Computed values

Q: What does DD-r2SCANH give for T2-MgAl$_2$C$_2$?
A: The difference between the lowest direct and fundamental band gaps (E$_{dir}$ − E$_g$) in DD-r2SCANH is 1.33 eV.

Q: What does DD-r2SCANH with spin-orbit coupling give for triclinic Rb$_3$(NO$_2$)Br$_2$ (No. 1)?
A: The difference between the lowest direct and fundamental band gaps (E$_{dir}$ − E$_g$) in DD-r2SCANH is 0.17 eV.

Task: estimate the DD-r2SCANH with spin-orbit coupling result for CsPb2Nb3O10 (P4/mmm).
Answer: difference between the lowest direct and fundamental band gaps (E$_{dir}$ − E$_g$) in DD-r2SCANH 0.95 eV

Task: estimate the DD-r2SCANH with spin-orbit coupling result for hexagonal strontium metagermanate (SrGeO$_3$) (No. 194).
Answer: difference between the lowest direct and fundamental band gaps (E$_{dir}$ − E$_g$) in DD-r2SCANH 0.00 eV

Task: estimate the DD-r2SCANH with spin-orbit coupling result for sodium gallium telluride (NaGaTe2) (I-42d, no. 122).
Answer: difference between the lowest direct and fundamental band gaps (E$_{dir}$ − E$_g$) in DD-r2SCANH 0.00 eV

Q: What does DD-r2SCANH with spin-orbit coupling give for rhombohedral RbAuF$_6$ (No. 148)?
A: The difference between the lowest direct and fundamental band gaps (E$_{dir}$ − E$_g$) in DD-r2SCANH is 0.02 eV.

Q: What does DD-r2SCANH with spin-orbit coupling give for orthorhombic SbAsO$_4$ (No. 62)?
A: The difference between the lowest direct and fundamental band gaps (E$_{dir}$ − E$_g$) in DD-r2SCANH is 0.13 eV.

Task: estimate the DD-r2SCANH with spin-orbit coupling result for rhombohedral caesium tribromide (CsBr$_3$) (No. 166).
Answer: difference between the lowest direct and fundamental band gaps (E$_{dir}$ − E$_g$) in DD-r2SCANH 0.20 eV

Task: estimate the DD-r2SCANH with spin-orbit coupling result for cubic CsPaO$_3$ (No. 221).
Answer: difference between the lowest direct and fundamental band gaps (E$_{dir}$ − E$_g$) in DD-r2SCANH 0.40 eV

Q: What does DD-r2SCANH with spin-orbit coupling give for CsSb2F7 (C2)?
A: The difference between the lowest direct and fundamental band gaps (E$_{dir}$ − E$_g$) in DD-r2SCANH is 0.36 eV.

Q: What does DD-r2SCANH with spin-orbit coupling give for CdSiP2 (I-42d)?
A: The difference between the lowest direct and fundamental band gaps (E$_{dir}$ − E$_g$) in DD-r2SCANH is 0.00 eV.

Q: What does DD-r2SCANH with spin-orbit coupling give for rhombohedral CuAs$_2$Cl (No. 160)?
A: The difference between the lowest direct and fundamental band gaps (E$_{dir}$ − E$_g$) in DD-r2SCANH is 0.23 eV.